Ru3Sb2Zr2 (R3m)
functional: r2SCAN meta-GGA
crystal density: 9.42 g/cm³
atomization energy per atom: 5.75 eV atom⁻¹

Ca2Ir2Si (C2/c)
functional: r2SCAN meta-GGA
magnetic moment: 0.00 Bohr magnetons per atom

AuBaSi (Immm)
functional: r2SCAN meta-GGA
specific surface energy of the easiest face in its most favourable termination: 0.52 J m-2

Tl2Re3Se6 (C2/c)
functional: HSE06 hybrid DFT
calculated smallest direct gap: 1.81 eV

ordered BSe0.5S0.5 (R3m)
functional: rev-vdW-DF2
cell volume per atom: 14.9 Å³ per atom

NiAl3 (Pnma)
functional: r2SCAN meta-GGA
cell volume per atom: 14.2 Å³ per atom

AlNaO6Ti2 (P-3), (0001) facet
functional: r2SCAN meta-GGA
VBM depth below vacuum: 4.36 eV

RuRhP (Pnma)
functional: DFT (PBEsol)
crystal density: 10.00 g/cm³
electronic DOS g(E_F): 0.56 per eV per atom